optB88-vdW//rev-vdW-DF2 predicts that Co(acac)2 adsorbed on Al/Co-terminated CoAl(110) precovered with 5.0 CH3 per nm² (1.6 nm² cell, acac: acetylacetonate) (remark: the same calculation in rev-vdW-DF2 missed its lab check on clean surfaces; the program warned about an electronic state; it binds differently on the clean surface) has a ΔE<sub>ads</sub> relative to the clean surface (positive = weaker adsorption) of 1.71 eV.
r2SCAN+rVV10//rev-vdW-DF2 predicts that TaF<sub>4</sub> adsorbed on the Si-terminated TaSi<sub>2</sub>(10-12) surface precovered with 15.7 Si atoms/nm² (1.53 nm² cell) (remark: the same calculation in rev-vdW-DF2 missed its lab check on clean surfaces; the surface itself rearranges; the layer rearranges into a lower form than its reference; the layer is metastable; the clean surface was searched harder than the layer) has a ΔE<sub>ads</sub> relative to the clean surface (positive = weaker adsorption) of 0.62 eV.
optB88-vdW//rev-vdW-DF2 predicts that SiH<sub>3</sub>SiHSiH<sub>3</sub> on (CH<sub>3</sub>)<sub>3</sub>CN-precovered (2.4 nm⁻²) Si-terminated tetragonal MoSi<sub>2</sub>(112) (1.65 nm² cell) (remark: the same calculation in rev-vdW-DF2 missed its lab check on clean surfaces; the layer rearranges into a higher form than its reference, and a lower one may exist; the clean surface's cell may differ in width) has a ΔE<sub>ads</sub> relative to the clean surface (positive = weaker adsorption) of 0.55 eV.
optB88-vdW//rev-vdW-DF2 gives TiCpCl3 adsorbed on Al-terminated γ-TiAl(110) precovered with 3.7 CH3CH(CH2)CH3 per nm² (1.37 nm² cell) (remark: the same calculation in rev-vdW-DF2 missed its lab check on clean surfaces; the surface itself rearranges; may include a further rebuilding of the surface; it binds differently on the clean surface) a ΔE<sub>ads</sub> relative to the clean surface (positive = weaker adsorption) of 0.34 eV.